Calculations on Ag2BeI4 (space group I-42m) with r2SCAN+rVV10 yield a calculated energy band gap of 2.93 eV.